Nb4VC2N3 (P3m1), Co substituting for V, 1 in 4
functional: HSE
remark: doubtful
total spin magnetic moment of the cell: 1.846 μ_B

tetragonal H6PNO4, silicon dopant on a nitrogen site (Si_{N}), 1 in 4
functional: LDA
total spin magnetic moment of the cell: 1 μ_B
maximum atom-resolved spin moment: 0.228 μ_B